First-principles data

r2SCAN meta-GGA predicts that an O atom (bonded to 1 Ga and 3 Zn at 1.91 to 2.12 Å) in amorphous Ga-Zn-O with Ga:Zn = 1:5 (pristine, quenched model 2) (remark: such values missed their lab check; a learned potential made the glass) has a ¹⁷O quadrupole coupling C_Q (eQV_zz/h) of 2.39 MHz and an EFG asymmetry parameter η of 0.68.
HSE06 on r2SCAN geometries predicts that an O atom (bonded to 1 Ga and 3 Zn; 3.10 Å from the defect) at an O vacancy holding two H (charge 0; as two H on metals; the missing O was bonded to 1 Ga and 3 Zn; nearest metals Zn at 2.0 Å, Zn at 2.1 Å, Ga at 2.6 Å, Zn at 2.8 Å and Zn at 3.3 Å) in amorphous In-Ga-Zn oxide (In:Ga:Zn = 1:3:6) (remark: such values missed their lab check; a learned potential made the glass) has a ¹⁷O quadrupole coupling C_Q (eQV_zz/h) of 3.39 MHz.
r2SCAN meta-GGA gives an O atom (bonded to 1 In and 2 Ga at 1.85 to 2.15 Å) in amorphous In-Ga-Zn oxide (In:Ga:Zn = 1:3:2) (defect-free, quenched sample 3) (remark: such values missed their lab check; a learned potential made the glass) a ¹⁷O quadrupole coupling C_Q (eQV_zz/h) of 4.45 MHz and an EFG asymmetry parameter η of 0.69.
HSE06 on r2SCAN geometries gives an O atom (bonded to 3 In and 1 Ga; 3.29 Å from the defect) at interstitial H (charge -1; as a hydroxyl; nearest metals In at 2.6 Å, In at 2.7 Å, In at 2.8 Å, In at 2.9 Å and In at 3.1 Å) in amorphous In-Ga-O with In:Ga = 3:1 (remark: such values missed their lab check; a learned potential made the glass; it may ionize in a larger cell; metals trap two of the electrons, and in HSE06 such forms are almost never as stable as charge +1) a ¹⁷O quadrupole coupling C_Q (eQV_zz/h) of 1.80 MHz.
LAK on r2SCAN geometries gives an O atom (bonded to 2 In and 2 Zn; 2.45 Å from the defect) at an O vacancy holding one H (charge -1; as H on metal; the missing O was bonded to 1 In and 3 Zn; nearest metals In at 1.4 Å, Zn at 1.8 Å, Zn at 2.1 Å, Zn at 2.7 Å and Zn at 3.3 Å) in amorphous In-Zn-O with In:Zn = 1:3 (remark: such values missed their lab check; a learned potential made the glass; it may ionize in a larger cell; metals trap two of the electrons, and in HSE06 such forms are almost never as stable as charge +1; the sign means little, as η is near 1) a ¹⁷O quadrupole coupling C_Q (eQV_zz/h) of 1.56 MHz.
r2SCAN meta-GGA gives an O atom (bonded to 1 In, 1 Ga and 1 Zn; 3.48 Å from the defect) at an O vacancy holding one H (charge -1; as H on metal; the missing O was bonded to 2 In and 1 Ga; nearest metals In at 1.9 Å, In at 2.1 Å, Ga at 2.9 Å, In at 3.1 Å and Ga at 3.2 Å) in amorphous oxide with a metal composition of In:Ga:Zn = 4:2:3 (remark: such values missed their lab check; a learned potential made the glass; it may ionize in a larger cell; metals trap two of the electrons, and in HSE06 such forms are almost never as stable as charge +1; includes a lasting rearrangement of the glass) a ¹⁷O quadrupole coupling C_Q (eQV_zz/h) of 4.17 MHz and an EFG asymmetry parameter η of 0.47.
HSE06 on r2SCAN geometries predicts that an O atom (bonded to 1 In, 1 Ga and 1 Zn; 2.94 Å from the defect) at interstitial H (charge -1; as H on metal; nearest metals In at 1.9 Å, In at 2.0 Å, Zn at 3.3 Å, Zn at 3.3 Å and Ga at 3.3 Å) in amorphous InGaZnO4 (a-InGaZnO4) (remark: such values missed their lab check; a learned potential made the glass; usually not the lowest form at this charge; the sign means little, as η is near 1) has a ¹⁷O quadrupole coupling C_Q (eQV_zz/h) of 4.12 MHz.
LAK on r2SCAN geometries gives an O atom (bonded to 3 In and 1 Zn; 3.32 Å from the defect) at an O vacancy (charge +2; the missing O was bonded to 3 In and 1 Ga; nearest metals In at 2.2 Å, In at 2.3 Å, In at 2.4 Å, Ga at 2.4 Å and In at 3.1 Å) in amorphous oxide with a metal composition of In:Ga:Zn = 4:1:1 (remark: such values missed their lab check; a learned potential made the glass) a ¹⁷O quadrupole coupling C_Q (eQV_zz/h) of 2.65 MHz.
r2SCAN meta-GGA predicts that an O atom (bonded to 1 In and 3 Ga; to 1 In and 2 Ga without the defect; 3.75 Å from the defect) at an O vacancy (charge +2; the missing O was bonded to 2 In and 2 Ga; nearest metals In at 2.1 Å, Ga at 2.4 Å, Ga at 2.5 Å, In at 2.5 Å and Ga at 3.6 Å) in amorphous In-Ga-O with In:Ga = 1:2 (remark: such values missed their lab check; a learned potential made the glass) has a ¹⁷O quadrupole coupling C_Q (eQV_zz/h) of 2.72 MHz and an EFG asymmetry parameter η of 0.55.
LAK on r2SCAN geometries predicts that an O atom (bonded to 2 In and 2 Ga; 3.47 Å from the defect) at interstitial H (charge -1; as a hydroxyl; nearest metals Ga at 2.4 Å, Ga at 2.5 Å, In at 2.6 Å, Ga at 2.7 Å and In at 2.9 Å) in amorphous oxide with a metal composition of In:Ga:Zn = 1:4:1 (remark: such values missed their lab check; a learned potential made the glass; metals trap two of the electrons, and in HSE06 such forms are almost never as stable as charge +1; includes a lasting rearrangement of the glass) has a ¹⁷O quadrupole coupling C_Q (eQV_zz/h) of 2.73 MHz.
HSE06 on r2SCAN geometries predicts that an O atom (bonded to 3 Ga at 1.84 to 1.93 Å) (the higher in coupling of 2 such) in amorphous oxide with a metal composition of In:Ga:Zn = 1:2:1 (pristine, quenched model 3) (remark: such values missed their lab check; a learned potential made the glass) has a ¹⁷O quadrupole coupling C_Q (eQV_zz/h) of 6.12 MHz.
HSE06 on r2SCAN geometries gives an O atom (bonded to 1 In, 1 Ga and 1 Zn at 1.84 to 2.17 Å) (the lower in coupling of 2 such) in amorphous oxide with a metal composition of In:Ga:Zn = 1:1:2 (pristine, quenched model 1) (remark: such values missed their lab check; a learned potential made the glass) a ¹⁷O quadrupole coupling C_Q (eQV_zz/h) of 4.95 MHz.